First-principles data

β-Si3N4(0001) with 6.0 NH2 and 6.0 NH per nm², reaction N-H* + Mg(EtCp)2 → N-Mg(EtCp)* + EtCpH (first ligand exchange), 1.50 nm² cell
functional: HSE06-D3(BJ)//r2SCAN+rVV10
calculated gap of the thin slab with its surface states (before the step): 4.14 eV
highest occupied level of the slab (before the step, relative to vacuum): -4.87 eV
lowest unoccupied level of the slab (before the step, relative to vacuum): -0.73 eV
calculated gap of the thin slab with its surface states (at the transition state): 3.95 eV
calculated gap of the thin slab with its surface states (after the step, with any gaseous product gone): 4.24 eV
highest occupied level of the slab (after the step, with any gaseous product gone, relative to vacuum): -5.42 eV

dimerized silicon (100)-(2×1) with one Si–H bond per dimer atom, reaction Si-H* + Ti(NMe2)4 → Si-NMe2* + TiH(NMe2)3 (ligand's swap with surface hydrogen), 1.18 nm² cell
functional: HSE06-D3(BJ)//r2SCAN+rVV10
remark: its k-points omit Γ, so the gap may be too wide
calculated gap of the thin slab with its surface states (before the step): 2.12 eV
highest occupied level of the slab (before the step, relative to vacuum): -5.50 eV
lowest unoccupied level of the slab (before the step, relative to vacuum): -3.38 eV
calculated gap of the thin slab with its surface states (after the step, with any gaseous product gone): 2.05 eV
highest occupied level of the slab (after the step, with any gaseous product gone, relative to vacuum): -5.18 eV
lowest unoccupied level of the slab (after the step, with any gaseous product gone, relative to vacuum): -3.13 eV